First-principles data

When In3As2 (R-3m) is calculated with PET-OMAD-S (machine-learned potential) (remark: without LO-TO splitting), the ω_max(Γ) is 143 cm-1.
We ran PBEsol on Rb2TeO4 (I4/mmm) and found that its εs is 14.9.
We ran revPBE0 on SnZr3SSe7 (P3m1) and found that its computed VBM–CBM gap is 1.73 eV.
When CdGa4P4Se (R3m) is calculated with M08-HX, the computed minimum vertical band gap is 4.704 eV.
When Ga3PBi2 (P3m1) is calculated with PBEsol, the elastic stiffness c33 is 96.94 GPa, the elastic stiffness c44 is 22.26 GPa, the Poisson's ratio νH in the Hill approximation is 0.289, the polycrystalline longitudinal elastic wave velocity vl is 3.515 km/s, the transverse sound velocity vt of the polycrystalline aggregate is 1.914 km/s and the Debye temperature (elastic) is 210.3 K.
We ran PBEsol on ZnIn4N4S (R3m) (ε_biax = +2% in the (0001) plane, all other strains zero) (remark: without LO-TO splitting) and found that its ω_max(Γ) is 561 cm-1.
We ran HSE03+SOC on Cs2KRbSe2 (P-4m2) and found that its computed minimum vertical band gap is 2.365 eV, its G_Hill is 5.25 GPa, its E_VRH is 13.99 GPa, its elastic stiffness c11 is 20.62 GPa, its elastic stiffness c12 is 12.43 GPa and its elastic stiffness c13 is 8.67 GPa.
We ran Stillinger-Weber (force field) on Cd7S5Se2 (R3m) and found that its min. optical phonon freq. at Γ (imag. as negative) is 35.68 cm-1.
We ran optB86b-vdW on Au4CuIn (C2/m) (on the lattice of Au4AgIn) and found that its density of states within about 0.2 eV of the Fermi energy is 0.330 states/eV per atom.
We ran HSE03 on L12 ZrRh3 and found that its min. optical phonon freq. at Γ (imag. as negative) is 161.0 cm-1.
We ran SCAN+rVV10 on MnHfN2 (P3m1) (keeping the ZnHfN2 lattice) and found that its density of states within about 0.2 eV of the Fermi energy is 0.171 states/eV per atom, its average vF is 1.980 10⁵ m/s, its degree of spin polarisation around EF is 42.06 % and its largest local spin magnetic moment μ_spin is 4.249 Bohr magnetons.
When RbGeSbBr6 (P312) (+1% [0001] uniaxial strain) is calculated with SevenNet-l3i5 (machine-learned potential), the cell volume per atom is 40.4 Å^3/atom.
We ran PBEsol on Al2C3 (C2/m) (remark: doubtful: it relaxed to a cell whose proportions differ from the given one's by over 8%) and found that its computed VBM–CBM gap is 0.00 eV.
When BaHfSb2O8 (C2/m) (keeping the BaHfAs2O8 lattice) is calculated with r²SCAN, the min. optical phonon freq. at Γ (imag. as negative) is -45.31 cm-1, the average high-frequency dielectric constant is 3.433 and the long-wavelength index of refraction (isotropic average) is 1.853.
We ran LDA on HgZn5S4Te2 (R3) (remark: doubtful: it includes the strain energy of another functional's geometry) and found that its ΔHf is -0.59 eV per atom.
We ran r²SCAN+rVV10 on CsRbSn2O3 (R-3m) and found that its cell volume per atom is 24.2 Å^3/atom.